Mg_Al–H_i in wurtzite AlN (space group P63mc, No. 186) (charge +1, spin 1/2, about Cs symmetry, nucleus: N with 3 Al at 1.91 Å and 1 Mg at 2.23 Å, with the most spin) was studied in r2SCAN on HSE06 geometries, where its ¹⁴N quadrupole coupling constant e²qQ/h equals 3.83 MHz and its Voronoi spin population of the atom equals 0.488 electrons. The point defect Pd_Si in β-Si3N4 (space group P63/m, No. 176) (charge -3, spin 1/2, about C1 symmetry, nucleus: N with 2 Si at 1.63 to 1.65 Å and 1 Pd at 2.01 Å, 2.01 Å from the atom with the most spin) was studied in r2SCAN on HSE06 geometries, where its ¹⁴N quadrupole coupling constant e²qQ/h equals -1.58 MHz and its Voronoi spin population of the atom equals 0.049 electrons. Within r2SCAN on HSE06 geometries, N on O's site next to interstitial H in hexagonal La2O3 (space group P-3m1) (charge -1, spin 1/2, on the O site with 6 La at a mean 2.73 Å, about C3v symmetry, nucleus: N with 1 H at 1.05 Å and 6 La at 2.67 to 2.83 Å, part of the defect, 1.05 Å from the atom with the most spin) (remark: this charge is never the stable one) is found to have a ¹⁴N quadrupole coupling constant e²qQ/h of 3.01 MHz and a Voronoi spin population of the atom of 0.052 electrons. Li_Mg–N_O in B1 MgO (charge +1, spin 1/2, about C1 symmetry, nucleus: N with 1 O at 1.44 Å, 1 Li at 1.90 Å and 3 Mg at 2.01 to 2.32 Å, part of the defect and with the most spin) was studied in r2SCAN on HSE06 geometries (remark: this charge is never the stable one), where its ¹⁴N quadrupole coupling constant e²qQ/h equals -8.76 MHz and its Voronoi spin population of the atom equals 0.705 electrons.